Computed values

| Compound | Case | Theory | Shortest adsorbate-to-substrate Si–Ni bond distance [angstrom] | Shortest adsorbate-to-substrate H–Ni bond distance [angstrom] | Longest Si-H bond length in the adsorbate [angstrom] | Longest silicon-silicon bond length in the adsorbate [angstrom] |
|---|---|---|---|---|---|---|
| SiH3SiH2SiH2 adsorbed on Ni-terminated δ-Ni2Si(100) (axes b < a < c) precovered with 22.9 Ni per nm² | surface cell area 1.05 nm² | rev-vdW-DF2 | 2.22 | 1.58 | 1.71 | 2.35 |